Computed values

Calculations on Sr2Au4AgSn3 [P-4m2] with r²SCAN+SOC yield a density of states within about 0.4 eV of the Fermi level of 0.360 states/eV per atom. With r2SCAN meta-GGA, we obtain for Pb substituting for Al in Zr3CuAl3Si2 [P31m] (1 in 9) a density of states within about 0.4 eV of the Fermi level of 0.386 states/eV per atom. With DFT (PBEsol), we obtain for Ra2SrCd6As6 [P-31m] (remark: doubtful: the gap is so narrow that the bands may be crossed or inverted) a theoretical band gap of 0.1 eV. Calculations on Ir replacing Ta (Ir(Ta)) in α-tantalum hemicarbide (8.33% Ir-doped) with r²SCAN+SOC yield a density of states within about 0.4 eV of the Fermi level of 0.313 states/eV per atom. Calculations on the (110) face of Pt3Pd2 intermetallic [I4/mmm] (thickness t = 5.8 Å) with N12 yield a density of states within about 0.2 eV of the Fermi level of 1.998 states/eV per atom. Calculations on PdNi4Cu4 intermetallic [I4/mmm] with DFT (PBEsol) yield a lowest optical phonon at the zone centre (negative if imaginary) of 141.1 cm⁻¹. Calculations on a neutral vacant Se site (Va(Se)) (next to 1 Cu and 3 Ti) in CuTi4InSe8 (copper titanium indium selenide) [I-4m2] (periodic cell with 28 atoms) with BEEF-vdW yield a density of states within about 0.4 eV of the Fermi level of 0.524 states/eV per atom, a spin polarisation near the Fermi level of 57.17 %, a net spin moment of the cell of 7.242 μB and a largest spin moment on one atom of 0.858 μB. In the lab, undoped SnS (Pnma) shows a band gap of 1.07 eV. With DD-RSH-CAM+SOC, we obtain for a neutral S vacancy in SnS [P21/m] (32-atom cell) a theoretical widest gap near the Fermi level of 0.636 eV and a theoretical gap between filled and empty levels of 0.636 eV. Calculations on the (101) face of LaSc5Rh4 intermetallic [P4/mmm] (thickness t = 12.6 Å) with r2SCAN meta-GGA (remark: doubtful) yield a density of states within about 0.2 eV of the Fermi level of 0.624 states/eV per atom. Calculations on CaMgZn2Al intermetallic [I-4m2] with HSE06 hybrid DFT yield a density of states within about 0.4 eV of the Fermi level of 0.404 states/eV per atom. With AM05, we obtain for the (10-10) face of Y2ZrZn3 intermetallic [P-3m1] (thickness t = 16.8 Å) a work function of 2.3 eV. With r2SCAN meta-GGA, we obtain for a neutral W-on-Fe antisite defect (W(Fe)) in V2WFe intermetallic [Fm-3m] (periodic cell with 32 atoms) a mean outward shift of the defect site's first shell of neighbours of 0.032 Å and a largest shift of a host atom of 0.032 Å. Calculations on the (11-20) surface of InSn3 [P-6m2] (4.9 Å film) with PET-MAD-S 1.6 (machine-learned potential) yield a surface energy of 0.3 J/m². With DFT (PBEsol), we obtain for Mn substituting for Ni (site 2 of 3) in IrCo10Ni3 [P3m1] (11.1% Mn) a lattice constant a of 2.504 Å, a lattice constant c of 27.86 Å, a mean distance from the doped site to its 12 nearest neighbours of 2.514 Å and a change in volume per atom of -0.033 %. Calculations on rhombohedral KNbO3 [R3m] with DFT (PBEsol) yield a lattice constant a of 5.657 Å and a lattice constant c of 6.945 Å. With HSE06 hybrid DFT, we obtain for Ta replacing Ti (Ta(Ti)) in L12 TiPt3 (1 of 8 replaced) a substitution energy of 1.1 eV. Calculations on Sn replacing In (Sn(In)) in Mg7In intermetallic [Fm-3m] (1 of 8 replaced) with DFT (PBEsol) (remark: doubtful) yield a substitution energy of -0.2 eV. Calculations on the (001) surface of PdCu2 [I4/mmm] (8.9 Å film) with HSE06 hybrid DFT (remark: doubtful: it includes the strain energy of another functional's geometry) yield a surface energy of 1.5 J/m². Calculations on Tl2HgSiSe4 [I-42m] with BEEF-vdW yield a theoretical widest gap near the Fermi level of 0.986 eV and a theoretical gap between filled and empty levels of 0.986 eV. With DFT (PBEsol), we obtain for K2NaP (potassium sodium phosphide) [P63mc] a density of 1.759 g/cm³, a mean distance to the nearest neighbour of 3.026 Å, a lattice constant a of 5.557 Å, a lattice constant c of 9.328 Å, a mean distance from Na to its 9 nearest neighbours of 3.451 Å and a mean distance from K to its 9 nearest neighbours of 3.470 Å. With HSE06 hybrid DFT, we obtain for Ni2AgCuIn8 [P422] a density of states within about 0.4 eV of the Fermi level of 0.370 states/eV per atom. With mBEEF, we obtain for a neutral O vacancy (site 2 of 6) in Ca2AgTeO6 [P1] (30-atom cell) a density of states within about 0.4 eV of the Fermi level of 0.139 states/eV per atom. Calculations on ordered GaP0.125As0.875 [Fmm2] with r2SCAN meta-GGA yield a lattice constant a of 7.976 Å, a lattice constant b of 15.95 Å and a lattice constant c of 11.28 Å. With PET-OMAD-S (machine-learned potential), we obtain for Hg replacing In (Hg(In)) (site 1 of 7) in Ti5In11 intermetallic [P4mm] (1 of 22 replaced) a substitution energy of 0.1 eV.